First-principles data

- Ca2CoTeO6 (001) surface [P2_1/c, monoclinic], half a layer of Ca2O2 termination above 2 O: r2SCAN+U surface energy 1.43 J/m²
- In6S7 [P21/m], In vacancy, site 2e at 0.47 0.25 0.78, in the growth that favours it most: r2SCAN with HSE06 band edges formation energy with Fermi level in mid gap -0.22 eV
- La0.375Sc0.625VO4 [I41/amd], random alloy: DFT-HSE06 calculated band gap 4.25 eV
- Ni2Sc2O7 [Fd-3m, cubic], Ni antisite on the Sc site: r2SCAN with HSE06 band edges unpaired electrons (charge +1) 2, unpaired electrons (charge 0) 3, unpaired electrons (charge -1) 2
- ZnV2O6 [Pbcn], (010) surface, ending in 2 O over 4 O, from the bulk band edges: DFT-HSE06 ionization energy 9.36 eV
- Cu2CdGeTeSe3 [Cm, monoclinic], Te-site N, optimal growth conditions for forming the defect: r2SCAN+rVV10 with HSE06 band edges formation energy with Fermi level at valence band top (charge 0) 2.92 eV, formation energy with Fermi level at valence band top (charge -1) 2.97 eV
- NaHgPO4 (100) surface [Cmcm, orthorhombic], O termination above NaHgPO2: DFT-r2SCAN filled surface states above valence top 0.21 eV, tensile surface stress averaged over directions 0.5 N/m
- Cu2HgSnSeS3 [Cm], Er on Hg's site, in the growth that favours it most: r2SCAN with HSE06 band edges formation energy with Fermi level at valence band top (charge +1) 0.66 eV, formation energy with Fermi level at valence band top (charge 0) 1.27 eV